{"compound": "sodium aurate", "space_group": "Cmcm, no. 63", "system": "neutral Vac_Au, 48-atom cell", "method": "DSH", "calculated energy of the lowest unoccupied state relative to the highest occupied state [eV]": 1.438, "cell spin magnetic moment [Bohr magnetons]": 3, "largest atomic spin magnetic moment [Bohr magnetons]": 0.813}
{"compound": "In3Al3P2As4", "space_group": "P3m1, no. 156", "system": "Si_P (next to 4 Al), 1 in 6", "method": "DD-RSH-CAM", "calculated energy of the lowest unoccupied state relative to the highest occupied state [eV]": 0.000}